Computed values

YRhPt (Imma, orthorhombic), Y_Pt⁰, 36 atoms/cell by MS-B86bl -> DOS near EF (about ±0.4 eV) 0.715 states/eV per atom
Cu4ZnAl3 (Pmma, orthorhombic) by PBEsol -> DOS near EF (about ±0.4 eV) 0.212 states/eV per atom
CaPdRhGe2 (I-4m2, tetragonal), V_Ge⁰, 25 atoms/cell by r2SCAN -> DOS near EF (about ±0.4 eV) 0.501 states/eV per atom
FeRhS4 (P2_1/c, monoclinic) by r2SCAN -> DOS near EF (about ±0.4 eV) 0.633 states/eV per atom
huntite-type EuAl3B4O12, N_O (site 2 of 3), 1/24 substitution by r2SCAN -> DOS near EF (about ±0.4 eV) 0.191 states/eV per atom, degree of spin polarisation around EF 45.99 %, M_tot per cell 11 μB, maximum local spin moment 6.050 μB
Y5Si3 (P63/mcm), Re substituting for Si, 1 in 12 by BLYP -> DOS near EF (about ±0.4 eV) 0.676 states/eV per atom
Sc3Ir2Zn (P4/mmm, tetragonal), Ir_Sc⁰ (14-fold site), 24 atoms/cell by HSE06 -> DOS near EF (about ±0.4 eV) 0.252 states/eV per atom
HfTi7C2N2 (Pmm2, orthorhombic), V_Ti⁰ (site 2 of 5), 36 atoms/cell by HSE06 -> DOS near EF (about ±0.4 eV) 0.437 states/eV per atom
NbCo3Ni3Al (Amm2, orthorhombic), Ga_Al, 1/4 substitution by r2SCAN -> DOS near EF (about ±0.4 eV) 0.714 states/eV per atom, degree of spin polarisation around EF -43.34 %, M_tot per cell 15.41 μB, maximum local spin moment 1.464 μB
L10 VIr (P4/mmm), As substituting for V, 1 in 16 by HSEsol -> DOS near EF (about ±0.4 eV) 0.567 states/eV per atom
RuCo2CuAl4 (P4/mmm, tetragonal), Ni_Co (site 1 of 2), 1/8 substitution by PBEsol -> DOS near EF (about ±0.4 eV) 0.358 states/eV per atom
Pd4Si (Fdd2, orthorhombic) by HSE06 -> DOS near EF (about ±0.4 eV) 0.316 states/eV per atom
Ga6Al2N5As3 (P1), neutral Al vacancy (next to 2 N), 32-atom cell by r2SCAN+SOC -> DOS near EF (about ±0.4 eV) 0.095 states/eV per atom
Au12AgZn3 (P4/mmm, tetragonal), V_Au⁰ (site 2 of 5), 32 atoms/cell by HSE06 -> DOS near EF (about ±0.4 eV) 0.232 states/eV per atom
BaTa5O8 (P4/m, tetragonal), V_Ta⁰ (4-fold site), 28 atoms/cell by r2SCAN -> DOS near EF (about ±0.4 eV) 0.221 states/eV per atom
NbNi2Al (P6_3/mmc, hexagonal), Zn_Al, 1/8 substitution by PBEsol (remark: doubtful: the average over energy may be far from the value at the Fermi level itself, and can even change the other way) -> DOS near EF (about ±0.4 eV) 0.584 states/eV per atom
LaPtAs (P63/mmc), Pb substituting for As, 1 in 12 by r2SCAN -> DOS near EF (about ±0.4 eV) 0.260 states/eV per atom
Rh2CoRu5Ni4 (Cm, monoclinic) by HSE06 -> DOS near EF (about ±0.4 eV) 0.498 states/eV per atom, degree of spin polarisation around EF 5.65 %, maximum local spin moment 2.222 μB
VIr7 (Fm-3m, cubic), N_i⁰, 32 atoms/cell by rMGGAC -> DOS near EF (about ±0.4 eV) 0.725 states/eV per atom
Ta3MoSi2C6 (P3m1, trigonal), N_C (site 5 of 6), 1/24 substitution by r2SCAN -> DOS near EF (about ±0.4 eV) 0.370 states/eV per atom
1T'-TaTe2 (C2/m), Hf substituting for Ta (site 1 of 2), 1 in 9 by TM -> DOS near EF (about ±0.4 eV) 0.425 states/eV per atom
Sr2NiPt5Ga8 (Cm, monoclinic), middle dopant–dopant configuration by PBEsol -> DOS near EF (about ±0.4 eV) 0.447 states/eV per atom
NbW2S5Te (Cm, monoclinic), As_S (site 2 of 5), with 20% arsenic by rVV10 -> DOS near EF (about ±0.4 eV) 0.523 states/eV per atom
2H-NbTe2, Te_Nb⁰, 24 atoms/cell by rVV10 -> DOS near EF (about ±0.4 eV) 0.673 states/eV per atom